Calculated properties

| Formula | Symmetry | Functional | Remark | Bulk elastic modulus [GPa] |
|---|---|---|---|---|
| LaNiZnGa | R3m | PET-OMat-S (machine-learned potential) | - | 72 |
| Ti2VAlC2 | P63mc | DFT-PBEsol | - | 180 |
| TaRuIrAl | Pmmm | PET-OMat-S (machine-learned potential) | - | 234 |
| BiSe2S3F | P1 | PET-MAD-S 1.6+D3(BJ) (machine-learned potential) | - | 16 |
| ZrFeRhGa | F-43m | DFT-PBEsol | - | 198 |
| KSrSCl | R3m | PET-OMat-S (machine-learned potential) | - | 24 |
| NaAgIn2Se3Te | P1 | SevenNet-l3i5 (machine-learned potential) | - | 27 |
| EuCa3Zn2 | P4mm | DFT-PBEsol | - | 27 |
| Cu3AlS4 | I-42m | DFT-PBEsol | - | 93 |
| BaSrZn2In2 | P-3m1 | HSE12 | - | 35 |
| Zr2PdCu3In2 | P-4m2 | MACE-MPA-0 (machine-learned potential) | - | 122 |
| YAlN2 | C2/m | PET-OMAD-S (machine-learned potential) | - | 130 |
| TiVPd2Si4 | P4/mmm | PET-OMat-S (machine-learned potential) | - | 152 |
| Ca4CuAu3Ga2 | Cm | PET-OMat-S (machine-learned potential) | - | 53 |
| GaAl2P2As | Imm2 | DFT-r2SCAN | - | 85 |
| K4InI3Br2 | C2/m | DFT-PBEsol | - | 14 |
| W2SiGe | P2/m | DFT-PBEsol | - | 216 |
| Pb2Zn2Se3Te | Pm | PET-OMAD-S (machine-learned potential) | - | 40 |
| Sr2Y2AgAuSe2Te4 | Amm2 | DFT-PBEsol | - | 48 |
| Al4NPAs2 | Pm | DFT-PBEsol | - | 90 |
| LaHfCu2 | P4/mmm | DFT-PBEsol | - | 89 |
| PdAgC2 | P63/mmc | MACE-MPA-0 (machine-learned potential) | doubtful: it relaxed to a cell whose proportions differ from the given one's by over 8% | 95 |
| Cd4ZnSe5 | I-4m2 | PET-OMat-S+D3(BJ) (machine-learned potential) | - | 52 |
| LiYS2 | P-3m1 | DFT-PBEsol | - | 48 |
| Ge5SSe3Te | R3m | PET-OMAD-S (machine-learned potential) | - | 43 |
| LaBiO2I2 | P4mm | HSE06+D3(BJ) | - | 40 |
| MoGeAs | P4/nmm | MACE-MPA-0 (machine-learned potential) | - | 198 |
| Pd4Mg3In5 | P-43m | DFT-PBEsol | - | 82 |
| CsTiO6I | P312 | MACE-MPA-0+D3(BJ) (machine-learned potential) | - | 48 |
| YTi2N3 | P-3m1 | PET-OMat-S (machine-learned potential) | - | 219 |
| PdIn2 | I4/mcm | HSE12 | - | 84 |
| CaLaAgTe3 | P21/m | PET-OMat-S (machine-learned potential) | - | 36 |